C16H18O4 [P-1, no. 2] by r2SCAN+rVV10 => ΔE_f -0.2 eV atom⁻¹
vanadium(III) oxyfluoride (VOF) [Pnma, no. 62] by r2SCAN+U => site-averaged V spin moment (incl. induced contributions) 2 Bohr magnetons
LaMg8Zn4 [I4/mmm, no. 139] by r2SCAN meta-GGA => per-atom electron population of the occupied La(5d) states 3.4, barycentre of the filled part of the La 5d band referenced to the Fermi energy -1.40 eV, per-atom electron population of the occupied La(4f) states 0.1, barycentre of the filled part of the La 4f band referenced to the Fermi energy -1.01 eV, per-atom electron population of the occupied Zn(3d) states 10, barycentre of the filled part of the Zn 3d band referenced to the Fermi energy -7.48 eV
Cs3LaSm2S6 [C2/m] by r2SCAN+rVV10 => m*_DOS (electrons) 1.2 m₀, effective density of states at the conduction band edge at 300 K 3.4e+19 cm⁻³, gap to the next-higher conduction band 0.47 eV, effective mass of a hole (m*_h) 1.2 m₀, m_dh* 2.3 m₀, effective density of states in the valence band at 300 K 8.7e+19 cm⁻³
CoAu6Zn12 [R-3m, no. 166] by r2SCAN meta-GGA => mean Bader charge on cobalt atoms 0.07 e, mean Bader charge on gold atoms -0.66 e, mean Bader charge on zinc atoms 0.32 e
ThH2Se [Pmmn, no. 59] by r2SCAN shifted to the HSE06 gap => calculated absorption onset relative to the band gap 0.90 eV, direct optical absorption onset E_onset at 10 μm⁻¹ 3.27 eV, direct optical absorption coefficient α at λ = 589 nm 0.00 per μm, ideal solar cell efficiency for a 0.5 μm thick absorber with direct absorption only 5.1 %
Y2MnCo [R3m, no. 160] by r2SCAN+rVV10 => N(E_F) 0.48 per eV per atom
ordered Cd0.75Zn0.25S [P-43m, no. 215] by r2SCAN + SOC => valence-band split-off energy 0.047 eV, spin splitting ΔE_VB 1 meV, spin-orbit-induced spin splitting in the conduction band 0.00 meV
Ta2RuPd6 [C2/m, no. 12] by r2SCAN meta-GGA => cell volume per atom 15 Å^3/atom
Ag3BrCl3 [P21/m, no. 11] by r2SCAN+rVV10 => ρλ along the worst axis 182 ×10⁻¹⁶ Ω m²
Fe4Ni7Pt [P-1] by r2SCAN meta-GGA => per-atom electron population of the occupied Fe(3d) states 6.6, barycentre of the filled part of the Fe 3d band referenced to the Fermi energy -3.38 eV, per-atom electron population of the occupied Ni(3d) states 8.8, barycentre of the filled part of the Ni 3d band referenced to the Fermi energy -2.32 eV, per-atom electron population of the occupied Pt(5d) states 9.0, barycentre of the filled part of the Pt 5d band referenced to the Fermi energy -4.31 eV
PbBi4Te7 [P-3m1, no. 164] by HSE06 hybrid DFT => calculated lowest direct bandgap 0.87 eV, calculated electronic band gap E_g with SOC included 0.06 eV, calculated minimum direct band gap with spin-orbit coupling 0.06 eV; vs experimental value: band gap 0.2 eV
Au8InSi2 [C2/m, no. 12] by r2SCAN meta-GGA => d_NN(Au–Si) 2.50 Å, d_NN(Au–In) 2.83 Å
BaGa2AlGe [Imm2, no. 44] by r2SCAN meta-GGA => free-carrier plasma frequency 4.32 eV, square root of the mean-square Fermi velocity 7.91 ×10⁵ m/s, resistivity–mean free path product (ρλ) 22.7 ×10⁻¹⁶ Ω m², minimum plasma frequency 2.24 eV, ħω_p (max) 5.40 eV, product of resistivity and electron mean free path along the most favourable axis 15.6 ×10⁻¹⁶ Ω m²
CaGdAl3O7 [P21, no. 4] by r2SCAN meta-GGA => formation energy relative to the convex hull 17 meV per atom, cohesive energy 6.48 eV atom⁻¹, mass per unit volume 4.30 g/cm3
Cu3Co3Te2O16 [P1, no. 1] by r2SCAN+U => m*_DOS (electrons) 3.8 m₀, effective density of states at the conduction band edge at 300 K 1.9e+20 cm⁻³, energy separation to the next conduction band of the same spin 0.02 eV, effective mass of a hole (m*_h) 2.5 m₀, m_dh* 3.4 m₀, effective density of states in the valence band at 300 K 1.6e+20 cm⁻³
C12H9Ag3As2N2O12 [P-1, no. 2] by r2SCAN+rVV10 => m_e* (11° from [1−10]) 4.7 m₀, electron effective mass at 20° from the a axis 31 m₀
Ba2FeO3F [P4/nmm, no. 129] by r2SCAN+U => per-atom electron population of the occupied F(2p) states 5.8, DOS-weighted average of E − E_VBM over occupied F 2p states -4.03 eV
C8H12Cl2N6O4 [C2/c, no. 15] by r2SCAN+rVV10 => m*_DOS (electrons) 10 m₀, effective density of states at the conduction band edge at 300 K 8.1e+20 cm⁻³, gap to the next-higher conduction band 0.00 eV, effective mass of a hole (m*_h) 5.6 m₀, m_dh* 8.7 m₀, effective density of states in the valence band at 300 K 6.5e+20 cm⁻³
V6CoRh5 [Immm, no. 71] by r2SCAN meta-GGA => mean Bader charge on vanadium atoms 1.02 e, mean Bader charge on cobalt atoms -0.60 e, mean Bader charge on rhodium atoms -1.10 e
AgZrO(AsO4) [C2/c, no. 15] by r2SCAN meta-GGA => mean Bader charge on silver atoms 0.72 e, mean Bader charge on zirconium atoms 2.75 e, mean Bader charge on arsenic atoms 2.87 e, mean Bader charge on oxygen atoms -1.27 e
(NH4)2Cu3(PO3F)4 [P21/c, no. 14] by r2SCAN+rVV10 shifted to the HSE06 gap => static refractive index n(0) 1.60, optical dielectric constant 2.57, refractive index n (λ = 589 nm) 1.62, long-wavelength refractive-index anisotropy 0.056, refractive-index anisotropy at 589 nm 0.064, Abbe's number 37
C8H4N2S2 [P21/c, no. 14] by r2SCAN+rVV10 => Bader volume averaged over C sites 9.6 Å3, Bader volume averaged over H sites 6.0 Å3, Bader volume averaged over N sites 16.2 Å3, Bader volume averaged over S sites 24.2 Å3
Ca3VBr8 [R-3m] by r2SCAN+U+rVV10 => valence-band separation E_v1 − E_v2 within the VBM spin channel 0.00 eV
FeRhPtZn [F-43m, no. 216] by r2SCAN meta-GGA => ΔE_f -0.4 eV atom⁻¹
Ba6Sc2Al4O15 [P2/c, no. 13] by r2SCAN meta-GGA => rate of change of the band gap with pressure 15.7 meV/GPa, calculated band gap volume deformation potential -1.65 eV, calculated rate of change of the minimum vertical gap with the natural logarithm of volume -1.85 eV, inverse volume compressibility 105 GPa
RhPdCu [P4/nmm, no. 129] by r2SCAN meta-GGA => per-atom electron population of the occupied Rh(4d) states 8.2, barycentre of the filled part of the Rh 4d band referenced to the Fermi energy -2.91 eV, per-atom electron population of the occupied Pd(4d) states 9.4, barycentre of the filled part of the Pd 4d band referenced to the Fermi energy -2.56 eV, per-atom electron population of the occupied Cu(3d) states 9.7, barycentre of the filled part of the Cu 3d band referenced to the Fermi energy -2.45 eV
KLiPbCl4 [P21/m] by r2SCAN+rVV10 => calculated minimum direct band gap with spin-orbit coupling 3.76 eV
KAcSeS [R3m, no. 160] by r2SCAN+rVV10 => EFG tensor eigenvalue V_zz for K -0.57 ×10²¹ V/m², EFG asymmetry parameter η at the K site 0.00, K quadrupolar coupling constant C_Q (absolute value) 0.832 MHz, highest K NQR frequency 0.416 MHz, EFG tensor eigenvalue V_zz for Ac 11.8 ×10²¹ V/m², EFG asymmetry parameter η at the Ac site 0.00
margarosanite (Ca2PbSi3O9) by r2SCAN meta-GGA => electron effective mass at 9° from the b axis 0.63 m₀, electron effective mass at 19° from the a axis 1.8 m₀, electron effective mass at 7° from the normal to the ab plane 4.3 m₀
CaCd5Cl12 [C2/m, no. 12] by r2SCAN+rVV10 shifted to the HSE06 gap => direct optical absorption onset E_onset at 1 μm⁻¹ 5.25 eV, calculated absorption onset relative to the band gap 0.15 eV, direct optical absorption onset E_onset at 10 μm⁻¹ 5.94 eV, direct optical absorption coefficient α at λ = 589 nm 0.00 per μm, ideal solar cell efficiency for a 0.5 μm thick absorber with direct absorption only 0.0 %
Pt6Cu5B [Immm] by r2SCAN meta-GGA => d_NN(Pt–B) 2.30 Å, d_NN(Pt–Cu) 2.52 Å